DFT results

CaTiPd2 (P4/mmm), on the lattice of CaTiNi2 / MS-PBEl (remark: doubtful) / mean magnitude of the group velocity on the Fermi surface: 3.573 10⁵ m/s
Ag2 Au1 In1 (P4/mmm), with the lattice vectors of AuInSn₂ / LDA (remark: doubtful) / mean magnitude of the group velocity on the Fermi surface: 8.331 10⁵ m/s